Calculated properties

formula; system; theory; remark; stable charge with the Fermi level at the VBM of Si [e]; stable charge with the Fermi level at the CBM of Si [e]
a Si vacancy with added H near the interface of HfO2/SiO2 on Si(001); 3.0 Å into the Si from interface 1, the upper (001) face of Si against SiO2; HISS; "one site in one model; shallow levels aren't counted"; 1; -1
a regular Si-Si bond with added Cl near the interface of Si4O5N2 on Si(001); 1.0 Å into the Si from interface 1; HSE06; "one site in one model; shallow levels aren't counted; the passivant doesn't stay bonded at the defect"; 1; -1
P_Si–H complex near the Si(001)/HfO2 interface; 0.4 Å into the Si from interface 1, the upper (001) face of Si against HfO2; r2SCAN; "one site in one model; shallow levels aren't counted; the passivant doesn't stay bonded at the defect; includes a wider rearrangement of the stack"; 2; -2
interstitial oxygen near the SiO2/Si(110) heterointerface; 5.7 Å into the amorphous SiO2 from interface 2, bonded to 1 H + 1 O at charge 0, bonded to 1 H + 1 Si at charge -2; HISS; "one site in one model; shallow levels aren't counted; the defect moves or rebonds away from this site"; 0.00; -2
an N vacancy near the interface of Si3N4 on Si(111); 3.2 Å into the amorphous Si3N4 from interface 1, at a site bonded to 3 Si; TASK; "one site in one model; shallow levels aren't counted"; 1; -1